Computed values

Calculations on monoclinic MnScO2F (#9) with BEEF-vdW yield a magnetic moment of 0.00 μB per atom.
Calculations on monoclinic vanadium fluoride VF4 (#14) with r2SCAN+U yield a magnetic moment of 0.00 μB per atom.